r2SCAN meta-GGA predicts that C at the O position in rutile SnO2 (P4_2/mnm, No. 136) (charge +4, C relaxed off the site, like an interstitial beside a vacancy) has a minimum principal value of the onsite force-constant tensor Φii of the carbon atom of 22.0 eV/Å², an intermediate principal value of the onsite force-constant tensor Φii of the carbon atom of 61.7 eV/Å² and a maximum principal value of the onsite force-constant tensor Φii of the carbon atom of 66.4 eV/Å².
HSE06 hybrid DFT gives C at the O position in wurtzite ZnO (neutral, 2 unpaired electrons) (remark: from a small supercell, whose images affect the defect strongly) a minimum principal value of the onsite force-constant tensor Φii of the carbon atom of 6.6 eV/Å², an intermediate principal value of the onsite force-constant tensor Φii of the carbon atom of 6.8 eV/Å² and a maximum principal value of the onsite force-constant tensor Φii of the carbon atom of 13.7 eV/Å².
HSE06 hybrid DFT predicts that C at the Al position in wurtzite AlN (P6_3mc, No. 186) (neutral, 1 unpaired electron, C relaxed off the site) has a minimum principal value of the onsite force-constant tensor Φii of the carbon atom of 3.8 eV/Å², an intermediate principal value of the onsite force-constant tensor Φii of the carbon atom of 34.0 eV/Å² and a maximum principal value of the onsite force-constant tensor Φii of the carbon atom of 35.3 eV/Å².
r2SCAN meta-GGA predicts that C on P's site in zinc-blende GaP (F-43m) (charge -1) has an on-site IFC of C (isotropic) of 15.7 eV/Å².
HSE06 hybrid DFT gives C on O's site in α-Ga2O3 (R-3c) (charge +4, C relaxed off the site, like an interstitial beside a vacancy) a minimum principal value of the onsite force-constant tensor Φii of the carbon atom of 7.8 eV/Å², an intermediate principal value of the onsite force-constant tensor Φii of the carbon atom of 41.0 eV/Å² and a maximum principal value of the onsite force-constant tensor Φii of the carbon atom of 46.3 eV/Å².
HSE06 hybrid DFT gives C at the As position in zinc-blende InAs (charge -1) an on-site IFC of C (isotropic) of 12.4 eV/Å².
HSE06 hybrid DFT predicts that C at the Ga position in cubic GaAs (charge +1) has an on-site IFC of C (isotropic) of 11.9 eV/Å².
r2SCAN meta-GGA gives C at the As position in zinc-blende AlAs (F-43m, No. 216) (charge -1) an on-site IFC of C (isotropic) of 14.9 eV/Å².